Calculated properties

Within HSE06 + SOC, Mg3Zr2TiN6 (C2/m, #12) is found to have an undoped electrical conductivity over relaxation time at 900 K of 0.00025 ×10¹⁸ per Ω m s.
Within r²SCAN + SOC, pilsenite (Bi4Te3) (R-3m, #166) (remark: The undoped crystal's own electrons and holes change the coefficient by 10 μV/K or more up to 10¹⁹ per cm³ at 300 K, up to 10²⁰ at 600 K and up to 10²⁰ at 900 K, and the second set's often at heavier doping and lower temperature too. Those values, of which some even have their sign reversed, hang on the overlap, and on giving electrons and holes the same relaxation time. r2SCAN can close a real gap) is found to have an intrinsic σ/τ along the a axis at room temperature of 8.5 ×10¹⁸ per Ω m s, an intrinsic σ/τ along the a axis at 600 K of 17 ×10¹⁸ per Ω m s, an intrinsic σ/τ along the a axis at 900 K of 29 ×10¹⁸ per Ω m s, an undoped electrical conductivity over relaxation time along the c axis at room temperature of 3.4 ×10¹⁸ per Ω m s, an undoped electrical conductivity over relaxation time along the c axis at 600 K of 6.7 ×10¹⁸ per Ω m s and an undoped electrical conductivity over relaxation time along the c axis at 900 K of 12 ×10¹⁸ per Ω m s.
Within r²SCAN + SOC, CdSe (P63mc, #186) (remark: The undoped crystal's own electrons and holes change the coefficient by 10 μV/K or more up to 10¹⁸ per cm³ at 900 K, and the second set's often at heavier doping and lower temperature too. Those values hang on the gap, and on giving electrons and holes the same relaxation time. r2SCAN usually makes a gap too narrow. HSE06 gives these bands a gap of 1.43 eV) is found to have an undoped electrical conductivity over relaxation time at 600 K of 0.00026 ×10¹⁸ per Ω m s and an undoped electrical conductivity over relaxation time at 900 K of 0.012 ×10¹⁸ per Ω m s.
AuGa5Te8 (C2) was studied in r²SCAN + SOC (remark: The undoped crystal's own electrons and holes change the coefficient by 10 μV/K or more up to 10¹⁸ per cm³ at 300 K, up to 10¹⁹ at 600 K and up to 10²⁰ at 900 K, and the second set's often at heavier doping and lower temperature too. Those values, of which some even have their sign reversed, hang on the gap, and on giving electrons and holes the same relaxation time. r2SCAN usually makes a gap too narrow. HSE06 gives these bands a gap of 0.44 eV), where its intrinsic electrical conductivity in the most conductive direction divided by the relaxation time at room temperature equals 0.10 ×10¹⁸ per Ω m s, its intrinsic electrical conductivity in the most conductive direction divided by the relaxation time at 600 K equals 0.92 ×10¹⁸ per Ω m s, its intrinsic electrical conductivity in the most conductive direction divided by the relaxation time at 900 K equals 2.7 ×10¹⁸ per Ω m s, its undoped σ/τ along the second-best conducting axis at room temperature equals 0.083 ×10¹⁸ per Ω m s, its undoped σ/τ along the second-best conducting axis at 600 K equals 0.80 ×10¹⁸ per Ω m s and its undoped σ/τ along the second-best conducting axis at 900 K equals 2.4 ×10¹⁸ per Ω m s.
ErWC2 (Pnma) was studied in r²SCAN + SOC (remark: The undoped crystal's own electrons and holes change the coefficient by 10 μV/K or more up to 10²¹ per cm³ at 300 K, up to 10²¹ at 600 K and up to 10²¹ at 900 K, and the second set's often at heavier doping and lower temperature too. Those values, of which some even have their sign reversed, hang on the overlap, and on giving electrons and holes the same relaxation time. r2SCAN can close a real gap), where its intrinsic σ/τ along the a axis at room temperature equals 120 ×10¹⁸ per Ω m s, its intrinsic σ/τ along the a axis at 600 K equals 110 ×10¹⁸ per Ω m s, its intrinsic σ/τ along the a axis at 900 K equals 110 ×10¹⁸ per Ω m s, its intrinsic b-axis conductivity per unit relaxation time (σb/τ) at room temperature equals 290 ×10¹⁸ per Ω m s, its intrinsic b-axis conductivity per unit relaxation time (σb/τ) at T = 600 K equals 290 ×10¹⁸ per Ω m s and its intrinsic b-axis conductivity per unit relaxation time (σb/τ) at T = 900 K equals 290 ×10¹⁸ per Ω m s.
Within r²SCAN + SOC, CdZn2O3 (Cc, #9) (remark: The undoped crystal's own electrons and holes change the coefficient by 10 μV/K or more up to 10¹⁸ per cm³ at 600 K and up to 10¹⁹ at 900 K, and the second set's often at heavier doping and lower temperature too. Those values, of which some even have their sign reversed, hang on the gap, and on giving electrons and holes the same relaxation time. r2SCAN usually makes a gap too narrow. HSE06 gives these bands a gap of 1.72 eV) is found to have an undoped σ/τ along the least conducting axis at room temperature of 4.5e-05 ×10¹⁸ per Ω m s, an undoped σ/τ along the least conducting axis at 600 K of 0.031 ×10¹⁸ per Ω m s and an undoped σ/τ along the least conducting axis at 900 K of 0.34 ×10¹⁸ per Ω m s.
keutschite (AgCu2AsS4) was studied in r²SCAN + SOC (remark: The undoped crystal's own electrons and holes change the coefficient by 10 μV/K or more up to 10¹⁹ per cm³ at 600 K and up to 10²⁰ at 900 K, and the second set's often at heavier doping and lower temperature too. Those values hang on the gap, and on giving electrons and holes the same relaxation time. r2SCAN usually makes a gap too narrow. HSE06 gives these bands a gap of 1.21 eV), where its undoped electrical conductivity over relaxation time at room temperature equals 0.00045 ×10¹⁸ per Ω m s, its undoped electrical conductivity over relaxation time at 600 K equals 0.076 ×10¹⁸ per Ω m s and its undoped electrical conductivity over relaxation time at 900 K equals 0.62 ×10¹⁸ per Ω m s.
AgIn2AsTe2 (I-4m2) was studied in r²SCAN + SOC (remark: The undoped crystal's own electrons and holes change the coefficient by 10 μV/K or more up to 10¹⁹ per cm³ at 300 K, up to 10¹⁹ at 600 K and up to 10²⁰ at 900 K, and the second set's often at heavier doping and lower temperature too. Those values, of which some even have their sign reversed, hang on the gap, and on giving electrons and holes the same relaxation time. r2SCAN usually makes a gap too narrow. HSE06 gives these bands a gap of 0.34 eV), where its undoped electrical conductivity over relaxation time at room temperature equals 0.25 ×10¹⁸ per Ω m s, its undoped electrical conductivity over relaxation time at 600 K equals 0.89 ×10¹⁸ per Ω m s and its undoped electrical conductivity over relaxation time at 900 K equals 1.9 ×10¹⁸ per Ω m s.
tetragonal CsPbBr3 was studied in r²SCAN + SOC, where its undoped electrical conductivity over relaxation time at 600 K equals 4e-05 ×10¹⁸ per Ω m s and its undoped electrical conductivity over relaxation time at 900 K equals 0.0026 ×10¹⁸ per Ω m s.
CaIr2B2 (Fddd, #70) was studied in r²SCAN + SOC (remark: The undoped crystal's own electrons and holes change the coefficient by 10 μV/K or more up to 10²¹ per cm³ at 300 K, up to 10²¹ at 600 K and up to 10²¹ at 900 K, and the second set's often at heavier doping and lower temperature too. Those values hang on the overlap, and on giving electrons and holes the same relaxation time. r2SCAN can close a real gap. HSE06 gives these bands no gap), where its undoped electrical conductivity over relaxation time along the c axis at room temperature equals 73 ×10¹⁸ per Ω m s, its undoped electrical conductivity over relaxation time along the c axis at 600 K equals 77 ×10¹⁸ per Ω m s and its undoped electrical conductivity over relaxation time along the c axis at 900 K equals 84 ×10¹⁸ per Ω m s.
AgP2 (P21/c, #14) was studied in r²SCAN + SOC (remark: The undoped crystal's own electrons and holes change the coefficient by 10 μV/K or more up to 10¹⁸ per cm³ at 900 K, and the second set's often at heavier doping and lower temperature too. Those values hang on the gap, and on giving electrons and holes the same relaxation time. r2SCAN usually makes a gap too narrow. HSE06 gives these bands a gap of 1.23 eV), where its undoped electrical conductivity over relaxation time at 600 K equals 0.0019 ×10¹⁸ per Ω m s and its undoped electrical conductivity over relaxation time at 900 K equals 0.052 ×10¹⁸ per Ω m s.
Within r²SCAN + SOC, HfZrTiPd4As4 (Pm, #6) (remark: The undoped crystal's own electrons and holes change the coefficient by 10 μV/K or more up to 10²⁰ per cm³ at 300 K, up to 10²¹ at 600 K and up to 10²¹ at 900 K, and the second set's often at heavier doping and lower temperature too. Those values hang on the overlap, and on giving electrons and holes the same relaxation time. r2SCAN can close a real gap. HSE06 gives these bands no gap) is found to have an intrinsic electrical conductivity in the most conductive direction divided by the relaxation time at room temperature of 20 ×10¹⁸ per Ω m s, an intrinsic electrical conductivity in the most conductive direction divided by the relaxation time at 600 K of 23 ×10¹⁸ per Ω m s, an intrinsic electrical conductivity in the most conductive direction divided by the relaxation time at 900 K of 28 ×10¹⁸ per Ω m s, an undoped σ/τ along the second-best conducting axis at room temperature of 13 ×10¹⁸ per Ω m s, an undoped σ/τ along the second-best conducting axis at 600 K of 17 ×10¹⁸ per Ω m s and an undoped σ/τ along the second-best conducting axis at 900 K of 20 ×10¹⁸ per Ω m s.